Calculated properties

| formula | space group | functional | bulk modulus [GPa] |
|---|---|---|---|
| SnGeSe₄ | C2/m | optB88-vdW | 32 |